EuGe(PO4)2 [C2/m] by r2SCAN+U → magnetic Curie temperature 0.48 K, magnetic ordering temperature in the mean-field approximation 0.81 K, Weiss temperature 0.81 K, magnon bandwidth 0.096 meV, magnon stiffness constant D 0.15 meV Å², exchange stiffness parameter 0.00 pJ/m
HgZn$_{2}$O$_{3}$ [Fdd2] by r²SCAN → per-axis rms displacement of Hg atoms from equilibrium at 0 K 0.043 Å, per-axis rms displacement of Zn atoms from equilibrium at 0 K 0.045 Å, per-axis rms displacement of O atoms from equilibrium at 0 K 0.057 Å
ZrNi9In2 [R-3m] by r2SCAN + SOC → magnetocrystalline anisotropy constant 0.27 MJ/m³, MCA energy 0.029 meV per magnetic atom
yttrium oxide fluoride [Pnma] by r²SCAN → directionally averaged linear thermal expansion coefficient α$_{L}$ at 1000 K 10.5 ppm/°C
Sc$_{5}$Mg$_{2}$Ni$_{2}$Au [P4/mbm], Mössbauer hyperfine parameters of 197Au by r²SCAN → QS(Au) 1.23 mm/s, EFG tensor eigenvalue V$_{zz}$ for Au 11.6 ×10²¹ V/m², η of the EFG at Au 0.00
Y$_{3}$Cu$_{3}$Sb$_{4}$ [I$\bar{4}$3d] by GW (G0W0 from r2SCAN) → computed bandgap energy 0.66 eV
kieserite-type FeSO$_{4}$·H$_{2}$O, at 300 K by r2SCAN+U → heat-carrier mean free path (median) 14 nm, κ-weighted median phonon relaxation time 5.1 ps
BIT [Pc], substitutional Sn on the Bi site (Sn$_{\mathrm{Bi}}$), site 2a at 0.45 0.25 0.74, in the growth that favours it most by r2SCAN with HSE06 band edges → defect formation energy of the +1 charge state for E$_{F}$ at the valence band edge -1.25 eV
Sc$_{4}$Cu$_{2}$AuZn [R$\bar{3}$m] by r²SCAN → Au NQCC (absolute value) 6.90 MHz, highest ν$_{NQR}$(Au) 3.45 MHz
Cs$_{3}$TlAu$_{6}$S$_{5}$ [P31m] by r2SCAN+rVV10 → EFG tensor eigenvalue V$_{zz}$ for Au -53.6 ×10²¹ V/m², η of the EFG at Au 0.08, Au NQCC (absolute value) 709 MHz, highest ν$_{NQR}$(Au) 355 MHz
černýite (copper cadmium tin sulphide), substitutional Sb on the Sn site (Sb$_{\mathrm{Sn}}$) by HSE → emission linewidth at 300 K for hole capture by the 0 charge state 0.34 eV
Mg$_{5}$PdAu$_{2}$ [Pbam] by r²SCAN → Au NQCC (absolute value) 106 MHz, highest ν$_{NQR}$(Au) 55.0 MHz